Computed values

Q: What does rev-vdW-DF2 give for NH₃ on an otherwise clean Cu(100) surface (molecularly adsorbed at 0.99 per nm²)?
A: The d_min(N_ads-Cu_surf) is 2.09 Å.